First-principles data

Task: estimate the LAK on r²SCAN geometries result for an O atom (bonded to 1 In, 1 Ga and 1 Zn; 3.04 Å from the defect) at an O vacancy holding two H (charge +2; as one H on metal and a hydroxyl; the missing O was bonded to 1 In, 1 Ga and 1 Zn; nearest metals Zn at 1.9 Å, Ga at 2.1 Å, In at 2.9 Å, Ga at 3.3 Å and Ga at 3.3 Å) in a-In–Ga–Zn–O with cation ratio In:Ga:Zn = 1:2:1 (remark: such values missed their lab check; a learned potential made the glass).
Answer: ¹⁷O quadrupole coupling constant (C_Q) 5.56 MHz

Task: estimate the rev-vdW-DF2 result for CH3OH(a) → CH3O(a) + H(a) on Rh(211) precovered with 1.7 hexafluoroacetylacetonato ligands/nm² (1.78 nm² cell, hfac: hexafluoroacetylacetonate) (remark: this method missed its lab check on clean surfaces' barriers; the layer has a lower arrangement that the search missed; the search may have missed a lower arrangement of the layer).
Answer: forward barrier E_a,fwd, referenced to the adsorbed reactant 1.03 eV and activation barrier for the back reaction starting from separately adsorbed products 1.17 eV

Q: What does r²SCAN+rVV10 give for a tetragonal PbTiO3(001) film (space group P4mm) between two short-circuited SrO-terminated SrRuO3(001) electrodes (17 cation planes thick, ending in TiO2, cubic perovskite SrRuO3 strained to fit the film, abrupt single-domain model, with Nb in place of all the outermost cations at its top interface, polarized away from the top interface, reached by spontaneous reversal from the opposite polarity, at the interface that the polarization points away from) (remark: not checked against measurements; the film reconstructed here)?
A: The distance between the film's outermost cation plane and the first electrode plane is 2.11 angstrom, the buckling of the interfacial electrode plane is 0.16 angstrom, the electrode Bader charge (half nearest the interface) is 0.09 e/nm², the mean Bader charge q_Bader of the film's outermost O is -1.28 e and the maximum height of the film's O atoms above its outermost cation plane is 0.15 angstrom.

Q: What does LC-ωPBE-D3(BJ)/SMD//B3LYP-D4 with no outer waters give for the aqueous conversion of [Ni(C3H4N2)3(H2O)3]²⁺ (octahedral, triplet, ligand bound by 3 ring N, protonated at ring N ×3) to [Ni(C3H4N2)3(H2O)]²⁺ (square planar, singlet, ligand bound by 3 ring N, protonated at ring N ×3) (balanced by liquid water; ligand, in any protonation state: imidazole) (remark: not checked against measurements)?
A: The ΔG°(25 °C) is 32.6 kJ mol⁻¹.

Task: estimate the rev-vdW-DF2 result for SiH2SiH2 adsorbed on Ni-terminated δ-Ni2Si(100) (axes b < a < c) precovered with 2.9 PF3 per nm² (supercell area of 1.05 nm²) (remark: this method missed its lab check on clean surfaces; the layer rearranges into a higher form than its reference, and a lower one may exist).
Answer: formation energy w.r.t. SiH4(g) + H2(g) -2.24 eV and weakening of adsorption relative to the clean surface (positive if weaker) 0.27 eV

Task: estimate the DD-PBE0 on HSE06 geometries result for a defect pair of a N atom occupying an O lattice site and a Ca atom occupying a Hf lattice site in m-hafnium(IV) oxide (charge -2, spin 1/2, on the O site with 4 Hf at a mean 2.20 Å, about C1 symmetry, nucleus: Hf with 6 O at 2.04 to 2.30 Å and 1 N at 2.14 Å, 2.14 Å from the atom with the most spin).
Answer: spin density integrated over the atom's Voronoi cell -0.003 electrons

Q: What does rev-vdW-DF2 + harmonic transition-state theory give for N diffusion into the Al-terminated Al3Ta(110) surface (4.3 nitrogen adatoms per square nanometer (3 per cell), all left on the surface but the most weakly bound, which moves from its best buried site no deeper than 2.15 Å to its best site 2.15 to 5 Å deep) (remark: not checked against measurements)?
A: The common logarithm of the first-order rate constant (s⁻¹) at 200 °C is -3.7, the common logarithm of the first-order rate constant (s⁻¹) at 300 °C is -0.7 and the common logarithm of the first-order rate constant (s⁻¹) at 400 °C is 1.3.

Task: estimate the PBEsol on r²SCAN geometries result for Ru migration by the vacancy mechanism in TiSi in Pnma (on Ti's site, paired with a vacancy of Ti, axes b < c < a) (remark: the same calculation in r2SCAN missed its lab check).
Answer: Q at fixed vacancy concentration 2.82 eV